* CsCl-type AlRu, (111)-plane biaxial strain: +1%: r2SCAN meta-GGA (remark: without LO-TO splitting) highest-frequency Γ mode without LO–TO splitting 331 cm-1
* N$_2$SnZn (space group P-6m2): rev-vdW-DF2 DOS within ~0.2 eV of E$_F$ 0.222 states/eV per atom
* Co (space group Im-3m): WC net magnetic moment μ 1.75 μB/atom [experiment: saturation moment per atom 1.41 μB (bcc)]
* GeSi2 (space group P-3m1), +2% biaxial strain in the (0001) plane: DFT-LDA CBM effective mass 0.27 m0
* Pb$_2$SSe (space group R-3m): DFT-LDA (remark: doubtful: it includes the strain energy of another functional's geometry) formation energy from the elements -0.54 eV per atom
* SbVCl4I4 (space group Pmmm): PBE+D3(BJ) average volume per atom 30.2 Å^3/atom
* As$_5$P$_3$Zr$_4$ (space group Pm): PET-OMAD-S (machine-learned potential) average volume per atom 17.8 Å^3/atom
* Al$_2$Ga$_3$InP$_6$ (space group Pm): GGA-PBE (remark: without LO-TO splitting) highest-frequency Γ mode without LO–TO splitting 426 cm-1